Relaxed structures from a DFT study of Ru at the coincidence interface of Ir(111) with TiN(001)

They can include metastable forms and reference structures, such as a clean host or a free molecule. Learned potentials proposed many of the starting structures, and made any amorphous part.

A periodic cell (Ir95N44RuTi44), relaxed in r2SCAN with the first 38 atoms held:
184
Lattice="-2.7187 9.4178 0 -10.8748 0 0 0.2571 1.3973 22.3014" pbc="T T T"
N -5.937 3.401 18.472
N -7.629 5.966 18.516
N -6.96 10.257 18.512
N -11.836 6.86 18.606
N -2.69 9.404 18.612
N -8.371 1.734 18.723
N -9.361 8.602 18.7
Ti -6.284 1.342 18.767
Ti -10.405 1.964 18.813
N -1.811 2.458 18.809
Ti -3.92 2.897 18.772
Ti -7.946 3.894 18.773
N -10.057 4.355 18.791
Ti -1.383 4.905 18.84
N -3.48 5.051 18.765
Ti -5.589 5.459 18.767
Ti -9.641 6.406 18.839
Ti -3.129 7.415 18.84
N -5.197 7.61 18.753
Ti -7.311 8.134 18.844
Ti -11.398 8.884 18.81
Ti -4.929 9.83 18.854
Ir -3.888 4.589 20.838
Ir -7.953 2.192 20.867
Ir -2.466 2.212 20.887
Ir -9.377 4.56 20.905
Ir -5.247 6.966 20.889
Ir -9.305 9.245 20.907
Ir -5.199 2.216 21.119
Ir -6.604 4.586 21.119
Ir -7.972 6.931 21.127
Ir -6.56 9.273 21.144
Ir -10.712 6.916 21.18
Ir -2.5 6.92 21.243
Ir -12.048 9.262 21.243
Ir -3.856 9.263 21.194
Ir -10.679 2.202 21.27
Ir -1.155 4.558 21.277
Ir -9.618 9.413 0.937
Ir -8.266 2.352 0.95
Ir -5.511 2.382 0.982
Ir -2.814 2.36 1.038
Ir -9.616 4.71 1.038
Ir -6.868 4.725 0.995
Ir -4.178 4.729 1.01
Ir -8.25 7.07 1.014
Ir -5.516 7.096 1.042
Ir -6.871 9.463 1.008
Ir -10.939 2.373 1.126
Ir -1.427 4.71 1.141
Ir -10.954 7.091 1.09
Ir -2.787 7.061 1.134
Ir -12.306 9.446 1.108
Ir -4.159 9.427 1.093
Ir -6.884 1.58 3.21
Ir -4.183 1.585 3.23
Ir -8.231 3.933 3.222
Ir -5.536 3.932 3.215
Ir -6.89 6.292 3.216
Ir -8.249 8.651 3.209
Ir -9.573 1.594 3.292
Ir -1.445 1.578 3.266
Ir -10.928 3.942 3.311
Ir -2.821 3.927 3.261
Ir -12.292 6.291 3.299
Ir -9.585 6.295 3.261
Ir -4.185 6.281 3.259
Ir -5.544 8.646 3.253
Ir -2.787 8.645 3.282
Ir -10.938 8.655 3.28
Ir -2.813 0.796 5.434
Ir -4.184 3.148 5.449
Ir -2.794 5.503 5.443
Ir -4.161 7.855 5.434
Ir -10.939 0.806 5.475
Ir -8.224 0.8 5.529
Ir -5.559 0.803 5.477
Ir -6.898 3.147 5.481
Ir -9.576 3.159 5.525
Ir -1.436 3.156 5.46
Ir -10.936 5.52 5.531
Ir -8.25 5.503 5.497
Ir -5.55 5.503 5.451
Ir -12.297 7.873 5.503
Ir -9.601 7.87 5.523
Ir -6.913 7.867 5.457
Ir -2.802 2.361 7.621
Ir -4.164 4.732 7.614
Ir -5.537 7.09 7.61
Ir -2.805 7.071 7.634
Ir -4.165 9.417 7.615
Ir -6.905 9.458 7.622
Ir -10.953 2.375 7.659
Ir -5.538 2.372 7.682
Ir -6.888 4.706 7.692
Ir -1.446 4.72 7.653
Ir -8.252 7.075 7.712
Ir -12.304 9.433 7.707
Ir -8.204 2.359 7.817
Ir -9.571 4.739 7.814
Ir -10.939 7.101 7.804
Ru -9.592 9.422 7.774
Ir -4.145 1.56 9.831
Ir -1.437 1.574 9.835
Ir -2.793 3.928 9.834
Ir -4.185 6.287 9.821
Ir -5.56 8.629 9.81
Ir -9.651 1.543 9.902
Ir -11.02 3.899 9.872
Ir -5.481 3.943 9.851
Ir -6.856 6.289 9.86
Ir -1.53 6.262 9.869
Ir -8.227 8.634 9.903
Ir -2.874 8.636 9.853
Ir -6.831 1.545 10.159
Ir -8.252 3.897 10.24
Ir -9.642 6.277 10.245
Ir -11.043 8.638 10.152
Ti -1.74 2.673 12.137
Ti -3.435 5.128 12.104
Ti -5.126 7.571 12.118
Ti -6.803 10.097 12.245
N -6.331 1.288 12.317
Ti -8.466 1.723 12.271
Ti -5.846 3.333 12.278
Ti -10.194 4.254 12.285
Ti -7.621 5.984 12.282
Ti -11.922 6.874 12.297
Ti -9.372 8.556 12.266
N -11.47 8.954 12.332
Ti -2.788 9.55 12.262
N -8.047 3.849 12.366
N -9.744 6.403 12.372
N -7.23 8.058 12.513
N -4.801 9.822 12.538
N -10.559 2.199 12.564
N -3.811 3.004 12.554
N -1.376 4.706 12.598
N -5.512 5.537 12.556
N -3.082 7.224 12.572
Ti -6.308 1.263 14.438
N -8.407 1.704 14.447
N -5.922 3.402 14.429
N -7.648 5.964 14.444
N -9.383 8.551 14.431
N -6.905 10.247 14.431
Ti -10.527 2.123 14.538
Ti -3.763 2.944 14.47
Ti -8.059 3.853 14.453
N -10.134 4.288 14.523
Ti -1.357 4.74 14.539
Ti -5.517 5.507 14.472
Ti -9.757 6.415 14.463
N -11.858 6.842 14.473
Ti -3.092 7.307 14.496
N -5.167 7.68 14.546
Ti -7.262 8.107 14.464
Ti -11.492 8.97 14.477
N -2.71 9.413 14.467
Ti -4.802 9.833 14.495
N -1.733 2.55 14.585
N -3.446 5.112 14.591
Ti -5.926 3.376 16.537
N -6.307 1.272 16.57
Ti -8.391 1.693 16.576
N -3.818 2.976 16.634
N -8.036 3.835 16.577
N -5.538 5.55 16.631
Ti -7.661 6.028 16.576
N -9.742 6.425 16.605
Ti -11.825 6.879 16.61
N -7.278 8.111 16.63
Ti -9.371 8.587 16.563
N -11.468 8.988 16.612
Ti -2.726 9.407 16.621
Ti -6.913 10.201 16.577
N -10.507 2.146 16.699
Ti -1.723 2.56 16.744
Ti -10.133 4.254 16.682
N -1.346 4.682 16.721
Ti -3.445 5.132 16.689
N -3.091 7.256 16.68
Ti -5.184 7.667 16.659
N -4.82 9.81 16.67

A periodic cell (Ir95N44RuTi44), relaxed in r2SCAN with the first 38 atoms held:
184
Lattice="-2.7187 9.4178 0 -10.8748 0 0 0.2571 1.3973 22.3014" pbc="T T T"
N -5.937 3.401 18.472
N -7.629 5.966 18.516
N -6.96 10.257 18.512
N -11.836 6.86 18.606
N -2.69 9.404 18.612
N -8.371 1.734 18.723
N -9.361 8.602 18.7
Ti -6.284 1.342 18.767
Ti -10.405 1.964 18.813
N -1.811 2.458 18.809
Ti -3.92 2.897 18.772
Ti -7.946 3.894 18.773
N -10.057 4.355 18.791
Ti -1.383 4.905 18.84
N -3.48 5.051 18.765
Ti -5.589 5.459 18.767
Ti -9.641 6.406 18.839
Ti -3.129 7.415 18.84
N -5.197 7.61 18.753
Ti -7.311 8.134 18.844
Ti -11.398 8.884 18.81
Ti -4.929 9.83 18.854
Ir -3.888 4.589 20.838
Ir -7.953 2.192 20.867
Ir -2.466 2.212 20.887
Ir -9.377 4.56 20.905
Ir -5.247 6.966 20.889
Ir -9.305 9.245 20.907
Ir -5.199 2.216 21.119
Ir -6.604 4.586 21.119
Ir -7.972 6.931 21.127
Ir -6.56 9.273 21.144
Ir -10.712 6.916 21.18
Ir -2.5 6.92 21.243
Ir -12.048 9.262 21.243
Ir -3.856 9.263 21.194
Ir -10.679 2.202 21.27
Ir -1.155 4.558 21.277
Ir -8.269 2.351 0.95
Ir -9.62 9.411 0.935
Ir -5.511 2.381 0.983
Ir -2.814 2.358 1.041
Ir -9.618 4.709 1.038
Ir -6.869 4.724 0.995
Ir -4.178 4.728 1.01
Ir -8.251 7.069 1.014
Ir -5.516 7.094 1.042
Ir -6.872 9.462 1.007
Ir -10.941 2.373 1.128
Ir -1.428 4.708 1.143
Ir -10.956 7.089 1.091
Ir -2.788 7.059 1.134
Ir -12.309 9.446 1.109
Ir -4.16 9.426 1.093
Ir -6.886 1.579 3.207
Ir -4.187 1.581 3.237
Ir -8.232 3.931 3.22
Ir -5.537 3.931 3.215
Ir -6.89 6.29 3.215
Ir -8.25 8.648 3.205
Ir -5.546 8.644 3.249
Ir -9.573 1.589 3.297
Ir -1.446 1.575 3.268
Ir -10.93 3.941 3.314
Ir -2.824 3.923 3.259
Ir -12.296 6.288 3.3
Ir -9.588 6.297 3.266
Ir -4.185 6.28 3.261
Ir -2.79 8.641 3.283
Ir -10.94 8.655 3.275
Ir -2.811 0.792 5.435
Ir -4.184 3.149 5.449
Ir -4.155 7.847 5.444
Ir -8.231 0.796 5.527
Ir -5.554 0.802 5.466
Ir -0.07 0.801 5.475
Ir -6.9 3.146 5.479
Ir -9.581 3.155 5.526
Ir -1.441 3.155 5.462
Ir -10.94 5.515 5.532
Ir -8.252 5.499 5.495
Ir -5.55 5.501 5.45
Ir -2.795 5.51 5.455
Ir -12.308 7.864 5.515
Ir -9.604 7.861 5.509
Ir -6.912 7.863 5.456
Ir -2.808 2.365 7.621
Ir -4.163 4.735 7.614
Ir -5.529 7.083 7.61
Ru -2.811 7.065 7.638
Ir -4.164 9.405 7.616
Ir -6.898 9.452 7.621
Ir -10.958 2.367 7.66
Ir -5.538 2.371 7.678
Ir -6.892 4.71 7.688
Ir -1.454 4.729 7.654
Ir -8.253 7.062 7.71
Ir -12.325 9.42 7.712
Ir -8.213 2.371 7.821
Ir -9.575 4.73 7.816
Ir -10.961 7.09 7.802
Ir -9.603 9.421 7.774
Ir -4.148 1.556 9.829
Ir -1.443 1.569 9.834
Ir -5.489 3.936 9.847
Ir -2.798 3.928 9.835
Ir -4.19 6.281 9.817
Ir -5.563 8.621 9.81
Ir -2.882 8.626 9.847
Ir -9.658 1.538 9.905
Ir -11.027 3.892 9.871
Ir -6.862 6.283 9.861
Ir -1.542 6.258 9.863
Ir -8.229 8.626 9.907
Ir -6.833 1.536 10.185
Ir -8.261 3.889 10.242
Ir -9.652 6.268 10.239
Ir -11.059 8.63 10.186
Ti -1.737 2.674 12.137
Ti -3.431 5.129 12.109
Ti -5.126 7.573 12.123
Ti -6.801 10.097 12.247
N -6.33 1.288 12.318
Ti -8.47 1.731 12.277
Ti -5.845 3.336 12.275
Ti -10.194 4.258 12.284
Ti -7.621 5.985 12.283
Ti -11.92 6.873 12.301
Ti -9.367 8.553 12.266
N -11.47 8.955 12.332
Ti -2.79 9.55 12.269
N -8.047 3.851 12.368
N -9.742 6.403 12.371
N -7.227 8.057 12.517
N -4.8 9.823 12.538
N -10.558 2.201 12.564
N -3.811 3.005 12.554
N -1.374 4.71 12.596
N -5.509 5.537 12.554
N -3.081 7.226 12.57
Ti -6.307 1.265 14.436
N -8.407 1.705 14.448
N -5.922 3.403 14.429
N -7.647 5.964 14.444
N -9.382 8.551 14.433
N -6.904 10.248 14.431
Ti -10.527 2.124 14.539
Ti -3.761 2.945 14.469
Ti -8.059 3.855 14.454
N -10.133 4.289 14.523
Ti -1.357 4.74 14.54
Ti -5.517 5.507 14.471
Ti -9.757 6.414 14.466
N -11.858 6.843 14.472
Ti -3.091 7.308 14.497
N -5.166 7.68 14.546
Ti -7.262 8.107 14.466
Ti -11.491 8.97 14.475
N -2.71 9.414 14.465
Ti -4.802 9.835 14.497
N -1.733 2.552 14.584
N -3.445 5.112 14.589
Ti -5.924 3.377 16.538
N -6.306 1.272 16.569
Ti -8.391 1.695 16.576
N -3.819 2.976 16.634
N -8.035 3.835 16.577
N -5.537 5.55 16.631
Ti -7.661 6.028 16.576
N -9.742 6.425 16.606
Ti -11.825 6.878 16.61
N -7.278 8.112 16.63
Ti -9.371 8.587 16.564
N -11.467 8.989 16.61
Ti -2.726 9.407 16.62
Ti -6.912 10.201 16.577
N -10.507 2.147 16.699
Ti -1.722 2.561 16.744
Ti -10.133 4.255 16.682
N -1.345 4.683 16.721
Ti -3.446 5.133 16.688
N -3.091 7.256 16.68
Ti -5.183 7.667 16.658
N -4.82 9.81 16.67

A periodic cell (Ir95N44RuTi44), relaxed in r2SCAN with the first 38 atoms held:
184
Lattice="-2.7187 9.4178 0 -10.8748 0 0 0.2571 1.3973 22.3014" pbc="T T T"
N -5.937 3.401 18.472
N -7.629 5.966 18.516
N -6.96 10.257 18.512
N -11.836 6.86 18.606
N -2.69 9.404 18.612
N -8.371 1.734 18.723
N -9.361 8.602 18.7
Ti -6.284 1.342 18.767
Ti -10.405 1.964 18.813
N -1.811 2.458 18.809
Ti -3.92 2.897 18.772
Ti -7.946 3.894 18.773
N -10.057 4.355 18.791
Ti -1.383 4.905 18.84
N -3.48 5.051 18.765
Ti -5.589 5.459 18.767
Ti -9.641 6.406 18.839
Ti -3.129 7.415 18.84
N -5.197 7.61 18.753
Ti -7.311 8.134 18.844
Ti -11.398 8.884 18.81
Ti -4.929 9.83 18.854
Ir -3.888 4.589 20.838
Ir -7.953 2.192 20.867
Ir -2.466 2.212 20.887
Ir -9.377 4.56 20.905
Ir -5.247 6.966 20.889
Ir -9.305 9.245 20.907
Ir -5.199 2.216 21.119
Ir -6.604 4.586 21.119
Ir -7.972 6.931 21.127
Ir -6.56 9.273 21.144
Ir -10.712 6.916 21.18
Ir -2.5 6.92 21.243
Ir -12.048 9.262 21.243
Ir -3.856 9.263 21.194
Ir -10.679 2.202 21.27
Ir -1.155 4.558 21.277
Ir -9.619 9.413 0.935
Ir -8.268 2.352 0.95
Ir -5.511 2.382 0.984
Ir -2.814 2.36 1.041
Ir -9.618 4.71 1.037
Ir -6.868 4.724 0.996
Ir -4.179 4.729 1.011
Ir -8.25 7.069 1.013
Ir -5.517 7.096 1.042
Ir -6.871 9.463 1.007
Ir -10.941 2.374 1.127
Ir -1.427 4.71 1.14
Ir -10.955 7.092 1.091
Ir -2.789 7.06 1.135
Ir -12.308 9.447 1.109
Ir -4.161 9.428 1.093
Ir -6.885 1.582 3.209
Ir -4.188 1.583 3.238
Ir -8.234 3.935 3.217
Ir -5.537 3.931 3.217
Ir -6.891 6.29 3.216
Ir -8.25 8.648 3.201
Ir -9.573 1.593 3.297
Ir -1.447 1.579 3.268
Ir -10.93 3.942 3.312
Ir -2.822 3.929 3.257
Ir -12.295 6.29 3.299
Ir -9.587 6.297 3.266
Ir -4.186 6.28 3.26
Ir -5.545 8.646 3.254
Ir -2.789 8.645 3.282
Ir -10.941 8.657 3.278
Ir -2.814 0.798 5.435
Ir -2.799 5.501 5.445
Ir -4.164 7.854 5.435
Ir -10.944 0.806 5.475
Ir -8.227 0.801 5.525
Ir -5.554 0.812 5.475
Ir -6.895 3.144 5.492
Ir -4.193 3.145 5.46
Ir -9.577 3.159 5.525
Ir -1.441 3.157 5.461
Ir -10.939 5.516 5.53
Ir -8.25 5.501 5.496
Ir -5.552 5.501 5.45
Ir -12.3 7.871 5.503
Ir -9.601 7.865 5.509
Ir -6.915 7.866 5.457
Ir -2.813 2.365 7.623
Ir -4.175 4.719 7.616
Ir -5.536 7.085 7.61
Ir -2.807 7.075 7.636
Ir -4.17 9.419 7.616
Ir -6.903 9.466 7.621
Ir -10.957 2.376 7.66
Ru -5.532 2.386 7.679
Ir -6.888 4.705 7.691
Ir -1.448 4.725 7.654
Ir -8.252 7.073 7.709
Ir -12.314 9.435 7.711
Ir -8.202 2.367 7.82
Ir -9.569 4.732 7.815
Ir -10.95 7.088 7.802
Ir -9.593 9.435 7.769
Ir -4.151 1.566 9.823
Ir -1.442 1.575 9.836
Ir -5.488 3.94 9.845
Ir -2.798 3.929 9.836
Ir -4.189 6.287 9.82
Ir -5.565 8.63 9.809
Ir -9.656 1.545 9.905
Ir -11.025 3.898 9.873
Ir -6.861 6.292 9.859
Ir -1.537 6.262 9.87
Ir -8.228 8.637 9.905
Ir -2.88 8.638 9.855
Ir -6.829 1.545 10.159
Ir -8.253 3.896 10.239
Ir -9.646 6.276 10.244
Ir -11.052 8.639 10.182
Ti -1.738 2.674 12.138
Ti -3.433 5.13 12.107
Ti -5.126 7.571 12.115
Ti -6.805 10.094 12.248
N -6.329 1.286 12.316
Ti -8.467 1.728 12.274
Ti -5.846 3.327 12.279
Ti -10.192 4.255 12.284
Ti -7.619 5.981 12.283
Ti -11.918 6.871 12.296
Ti -9.365 8.553 12.266
N -11.468 8.953 12.331
Ti -2.791 9.55 12.265
N -8.047 3.848 12.367
N -9.742 6.401 12.372
N -7.226 8.054 12.517
N -4.8 9.82 12.538
N -10.558 2.199 12.563
N -3.811 3.001 12.552
N -1.375 4.707 12.598
N -5.51 5.535 12.553
N -3.081 7.223 12.572
Ti -6.306 1.263 14.439
N -8.407 1.704 14.447
N -5.921 3.401 14.428
N -7.647 5.962 14.445
N -9.382 8.55 14.432
N -6.904 10.246 14.43
Ti -10.526 2.122 14.539
Ti -3.762 2.944 14.469
Ti -8.059 3.853 14.454
N -10.133 4.287 14.523
Ti -1.356 4.739 14.54
Ti -5.516 5.505 14.47
Ti -9.756 6.414 14.465
N -11.857 6.842 14.473
Ti -3.091 7.307 14.496
N -5.166 7.679 14.548
Ti -7.259 8.105 14.465
Ti -11.491 8.969 14.475
N -2.709 9.412 14.466
Ti -4.803 9.834 14.496
N -1.732 2.55 14.584
N -3.445 5.111 14.589
Ti -5.924 3.376 16.537
N -6.306 1.271 16.57
Ti -8.39 1.694 16.576
N -3.818 2.975 16.633
N -8.035 3.835 16.577
N -5.537 5.55 16.631
Ti -7.66 6.027 16.576
N -9.742 6.425 16.606
Ti -11.824 6.878 16.611
N -7.278 8.111 16.63
Ti -9.371 8.587 16.564
N -11.467 8.988 16.61
Ti -2.726 9.407 16.621
Ti -6.913 10.201 16.577
N -10.507 2.146 16.699
Ti -1.722 2.56 16.744
Ti -10.133 4.254 16.682
N -1.345 4.682 16.721
Ti -3.445 5.132 16.689
N -3.091 7.256 16.68
Ti -5.183 7.666 16.659
N -4.819 9.81 16.67

A periodic cell (Ir95N44RuTi44), relaxed in r2SCAN with the first 38 atoms held:
184
Lattice="-2.7187 9.4178 0 -10.8748 0 0 0.2571 1.3973 22.3014" pbc="T T T"
N -5.937 3.401 18.472
N -7.629 5.966 18.516
N -6.96 10.257 18.512
N -11.836 6.86 18.606
N -2.69 9.404 18.612
N -8.371 1.734 18.723
N -9.361 8.602 18.7
Ti -6.284 1.342 18.767
Ti -10.405 1.964 18.813
N -1.811 2.458 18.809
Ti -3.92 2.897 18.772
Ti -7.946 3.894 18.773
N -10.057 4.355 18.791
Ti -1.383 4.905 18.84
N -3.48 5.051 18.765
Ti -5.589 5.459 18.767
Ti -9.641 6.406 18.839
Ti -3.129 7.415 18.84
N -5.197 7.61 18.753
Ti -7.311 8.134 18.844
Ti -11.398 8.884 18.81
Ti -4.929 9.83 18.854
Ir -3.888 4.589 20.838
Ir -7.953 2.192 20.867
Ir -2.466 2.212 20.887
Ir -9.377 4.56 20.905
Ir -5.247 6.966 20.889
Ir -9.305 9.245 20.907
Ir -5.199 2.216 21.119
Ir -6.604 4.586 21.119
Ir -7.972 6.931 21.127
Ir -6.56 9.273 21.144
Ir -10.712 6.916 21.18
Ir -2.5 6.92 21.243
Ir -12.048 9.262 21.243
Ir -3.856 9.263 21.194
Ir -10.679 2.202 21.27
Ir -1.155 4.558 21.277
Ir -9.618 9.414 0.935
Ir -8.267 2.353 0.951
Ir -5.51 2.382 0.982
Ir -2.812 2.361 1.042
Ir -9.617 4.711 1.038
Ir -6.867 4.726 0.994
Ir -4.177 4.73 1.011
Ir -8.249 7.07 1.014
Ir -5.516 7.096 1.043
Ir -6.869 9.463 1.007
Ir -10.939 2.375 1.127
Ir -1.427 4.71 1.143
Ir -10.954 7.092 1.09
Ir -2.787 7.061 1.134
Ir -12.306 9.448 1.108
Ir -4.16 9.428 1.093
Ir -6.883 1.581 3.208
Ir -4.185 1.582 3.237
Ir -8.229 3.935 3.22
Ir -5.535 3.93 3.211
Ir -6.888 6.293 3.217
Ir -8.25 8.653 3.201
Ir -9.571 1.592 3.297
Ir -1.444 1.578 3.268
Ir -10.927 3.943 3.312
Ir -2.822 3.928 3.263
Ir -12.294 6.292 3.299
Ir -9.585 6.3 3.266
Ir -4.185 6.282 3.26
Ir -5.542 8.644 3.254
Ir -2.787 8.646 3.279
Ir -10.94 8.656 3.279
Ir -2.81 0.795 5.434
Ir -2.796 5.506 5.445
Ir -4.171 7.848 5.446
Ir -10.943 0.805 5.476
Ir -8.225 0.8 5.526
Ir -5.549 0.806 5.468
Ir -9.576 3.16 5.524
Ir -6.896 3.15 5.479
Ir -4.182 3.152 5.45
Ir -1.437 3.158 5.461
Ir -10.936 5.519 5.53
Ir -8.247 5.502 5.495
Ir -5.549 5.511 5.458
Ir -12.299 7.872 5.504
Ir -9.596 7.865 5.509
Ir -6.903 7.861 5.468
Ir -2.799 2.359 7.621
Ir -4.17 4.74 7.614
Ru -5.534 7.095 7.613
Ir -2.816 7.074 7.635
Ir -6.889 9.448 7.623
Ir -4.172 9.409 7.615
Ir -10.952 2.382 7.659
Ir -5.534 2.388 7.68
Ir -6.883 4.723 7.689
Ir -1.445 4.727 7.652
Ir -8.236 7.065 7.709
Ir -12.315 9.436 7.71
Ir -8.211 2.367 7.82
Ir -9.566 4.736 7.817
Ir -10.945 7.094 7.802
Ir -9.594 9.428 7.773
Ir -4.142 1.564 9.83
Ir -1.436 1.576 9.832
Ir -2.793 3.931 9.832
Ir -4.188 6.291 9.814
Ir -5.559 8.627 9.807
Ir -9.653 1.545 9.906
Ir -11.022 3.902 9.873
Ir -5.482 3.947 9.85
Ir -6.853 6.294 9.857
Ir -1.531 6.263 9.867
Ir -8.222 8.633 9.907
Ir -2.878 8.637 9.854
Ir -6.825 1.544 10.183
Ir -8.253 3.898 10.239
Ir -9.642 6.275 10.243
Ir -11.048 8.638 10.183
Ti -1.741 2.674 12.134
Ti -3.436 5.124 12.106
Ti -5.129 7.566 12.118
Ti -6.806 10.096 12.249
N -6.33 1.287 12.318
Ti -8.468 1.726 12.275
Ti -5.848 3.335 12.276
Ti -10.194 4.254 12.285
Ti -7.62 5.981 12.289
Ti -11.923 6.87 12.296
Ti -9.366 8.548 12.265
N -11.47 8.952 12.331
Ti -2.793 9.551 12.265
N -8.048 3.849 12.367
N -9.743 6.401 12.373
N -7.227 8.055 12.516
N -4.803 9.82 12.535
N -10.56 2.199 12.563
N -3.812 3.005 12.554
N -1.377 4.706 12.598
N -5.512 5.534 12.555
N -3.082 7.219 12.571
Ti -6.308 1.263 14.437
N -8.408 1.703 14.447
N -5.923 3.401 14.43
N -7.649 5.962 14.443
N -9.383 8.549 14.432
N -6.905 10.247 14.431
Ti -10.528 2.122 14.539
Ti -3.762 2.943 14.47
Ti -8.06 3.852 14.455
N -10.134 4.287 14.524
Ti -1.357 4.739 14.54
Ti -5.516 5.506 14.474
Ti -9.758 6.413 14.465
N -11.859 6.841 14.473
Ti -3.092 7.305 14.496
N -5.167 7.678 14.547
Ti -7.262 8.105 14.466
Ti -11.493 8.968 14.475
N -2.711 9.411 14.465
Ti -4.804 9.832 14.496
N -1.734 2.55 14.585
N -3.446 5.111 14.591
Ti -5.925 3.375 16.538
N -6.307 1.271 16.569
Ti -8.391 1.693 16.576
N -3.819 2.975 16.634
N -8.036 3.834 16.578
N -5.538 5.549 16.631
Ti -7.661 6.027 16.576
N -9.743 6.425 16.606
Ti -11.825 6.879 16.611
N -7.278 8.111 16.63
Ti -9.371 8.586 16.564
N -11.468 8.988 16.61
Ti -2.727 9.406 16.62
Ti -6.913 10.2 16.577
N -10.507 2.146 16.699
Ti -1.723 2.559 16.744
Ti -10.133 4.254 16.682
N -1.346 4.681 16.721
Ti -3.446 5.131 16.689
N -3.091 7.256 16.68
Ti -5.184 7.666 16.659
N -4.82 9.809 16.67

A periodic cell (Ir95N44RuTi44), relaxed in r2SCAN with the first 38 atoms held:
184
Lattice="-2.7187 9.4178 0 -10.8748 0 0 0.2571 1.3973 22.3014" pbc="T T T"
N -5.937 3.401 18.472
N -7.629 5.966 18.516
N -6.96 10.257 18.512
N -11.836 6.86 18.606
N -2.69 9.404 18.612
N -8.371 1.734 18.723
N -9.361 8.602 18.7
Ti -6.284 1.342 18.767
Ti -10.405 1.964 18.813
N -1.811 2.458 18.809
Ti -3.92 2.897 18.772
Ti -7.946 3.894 18.773
N -10.057 4.355 18.791
Ti -1.383 4.905 18.84
N -3.48 5.051 18.765
Ti -5.589 5.459 18.767
Ti -9.641 6.406 18.839
Ti -3.129 7.415 18.84
N -5.197 7.61 18.753
Ti -7.311 8.134 18.844
Ti -11.398 8.884 18.81
Ti -4.929 9.83 18.854
Ir -3.888 4.589 20.838
Ir -7.953 2.192 20.867
Ir -2.466 2.212 20.887
Ir -9.377 4.56 20.905
Ir -5.247 6.966 20.889
Ir -9.305 9.245 20.907
Ir -5.199 2.216 21.119
Ir -6.604 4.586 21.119
Ir -7.972 6.931 21.127
Ir -6.56 9.273 21.144
Ir -10.712 6.916 21.18
Ir -2.5 6.92 21.243
Ir -12.048 9.262 21.243
Ir -3.856 9.263 21.194
Ir -10.679 2.202 21.27
Ir -1.155 4.558 21.277
Ir -9.619 9.413 0.935
Ir -8.268 2.352 0.95
Ir -5.51 2.382 0.982
Ir -2.813 2.36 1.041
Ir -9.618 4.711 1.038
Ir -6.868 4.725 0.995
Ir -4.178 4.729 1.01
Ir -8.25 7.071 1.014
Ir -5.516 7.096 1.042
Ir -6.871 9.464 1.007
Ir -10.94 2.374 1.127
Ir -1.428 4.709 1.142
Ir -10.955 7.091 1.09
Ir -2.788 7.061 1.135
Ir -12.307 9.447 1.109
Ir -4.16 9.428 1.093
Ir -6.884 1.582 3.207
Ir -4.185 1.584 3.237
Ir -8.231 3.934 3.22
Ir -5.538 3.934 3.211
Ir -6.89 6.292 3.216
Ir -5.544 8.644 3.25
Ir -8.248 8.652 3.206
Ir -9.573 1.594 3.297
Ir -1.446 1.579 3.268
Ir -10.927 3.944 3.31
Ir -2.823 3.927 3.262
Ir -12.294 6.29 3.299
Ir -9.587 6.299 3.266
Ir -4.186 6.281 3.26
Ir -2.789 8.645 3.283
Ir -10.94 8.656 3.278
Ir -2.811 0.806 5.444
Ir -2.797 5.502 5.444
Ir -4.163 7.856 5.435
Ir -10.944 0.807 5.476
Ir -8.228 0.802 5.526
Ir -5.551 0.807 5.466
Ir -6.897 3.149 5.479
Ir -4.176 3.147 5.457
Ir -9.58 3.16 5.526
Ir -1.447 3.153 5.47
Ir -10.939 5.517 5.531
Ir -8.249 5.501 5.494
Ir -5.549 5.503 5.452
Ir -12.3 7.871 5.504
Ir -9.6 7.864 5.51
Ir -6.912 7.868 5.456
Ru -2.802 2.363 7.623
Ir -4.16 4.72 7.614
Ir -5.539 7.096 7.611
Ir -2.806 7.067 7.635
Ir -4.173 9.427 7.616
Ir -6.89 9.468 7.62
Ir -10.968 2.377 7.659
Ir -5.524 2.379 7.677
Ir -6.889 4.713 7.69
Ir -1.452 4.715 7.652
Ir -8.252 7.061 7.712
Ir -12.317 9.436 7.71
Ir -8.211 2.37 7.821
Ir -9.573 4.731 7.814
Ir -10.946 7.097 7.804
Ir -9.596 9.429 7.772
Ir -4.142 1.563 9.824
Ir -1.445 1.576 9.827
Ir -5.481 3.94 9.849
Ir -2.793 3.925 9.825
Ir -4.187 6.286 9.819
Ir -5.563 8.631 9.811
Ir -9.656 1.544 9.905
Ir -11.026 3.897 9.873
Ir -6.857 6.289 9.862
Ir -1.533 6.262 9.867
Ir -8.226 8.634 9.906
Ir -2.878 8.637 9.854
Ir -6.827 1.543 10.181
Ir -8.256 3.893 10.24
Ir -9.647 6.274 10.243
Ir -11.051 8.638 10.184
Ti -1.741 2.675 12.137
Ti -3.437 5.129 12.106
Ti -5.127 7.57 12.118
N -6.327 1.287 12.316
Ti -8.467 1.725 12.276
Ti -5.847 3.335 12.276
Ti -10.193 4.253 12.284
Ti -7.62 5.982 12.284
Ti -11.92 6.869 12.296
Ti -9.365 8.55 12.265
N -11.469 8.953 12.332
Ti -2.79 9.544 12.272
Ti -6.802 10.094 12.251
N -8.048 3.849 12.367
N -9.742 6.401 12.372
N -7.226 8.054 12.518
N -4.798 9.821 12.536
N -10.559 2.196 12.56
N -3.811 3.004 12.552
N -1.377 4.707 12.597
N -5.511 5.536 12.557
N -3.081 7.222 12.572
Ti -6.307 1.263 14.437
N -8.407 1.703 14.447
N -5.922 3.401 14.429
N -7.648 5.962 14.445
N -9.382 8.549 14.432
N -6.904 10.246 14.43
Ti -10.527 2.121 14.537
Ti -3.762 2.945 14.469
Ti -8.059 3.852 14.454
N -10.134 4.286 14.523
Ti -1.357 4.738 14.539
Ti -5.517 5.507 14.473
Ti -9.757 6.413 14.466
N -11.858 6.841 14.473
Ti -3.091 7.305 14.498
N -5.166 7.679 14.548
Ti -7.261 8.105 14.466
Ti -11.49 8.968 14.475
N -2.71 9.411 14.467
Ti -4.804 9.834 14.497
N -1.733 2.55 14.584
N -3.446 5.111 14.59
Ti -5.925 3.375 16.538
N -6.306 1.272 16.569
Ti -8.391 1.693 16.575
N -3.819 2.975 16.633
N -8.036 3.834 16.577
N -5.537 5.55 16.632
Ti -7.662 6.027 16.576
N -9.742 6.424 16.606
Ti -11.824 6.878 16.611
N -7.278 8.111 16.631
Ti -9.371 8.587 16.564
N -11.467 8.987 16.61
Ti -2.727 9.407 16.62
Ti -6.913 10.202 16.576
N -10.507 2.146 16.699
Ti -1.722 2.56 16.744
Ti -10.133 4.253 16.682
N -1.346 4.682 16.721
Ti -3.445 5.131 16.689
N -3.091 7.256 16.68
Ti -5.184 7.666 16.659
N -4.82 9.81 16.67
